crystal & system & functional & remark & EB, positive when bound, relative to interstitial F 5.4 Å deep in amorphous In3GaZn2O8, EF = E_VBM of amorphous In3GaZn2O8 [eV] & binding energy of F relative to interstitial F at 5.4 Å into the amorphous In3GaZn2O8, positive for bound, EF at the a-In3GaZn2O8 midgap [eV] \\
\hline
F-decorated O vacancy near the interface of amorphous HfO2 on amorphous In3GaZn2O8 & in the amorphous In3GaZn2O8, 6.4 Å away from interface 1 & DFT-HSE06 & one site in one model; a lower structure may be missing; not checked against measurements & 1.52 & 1.52 \\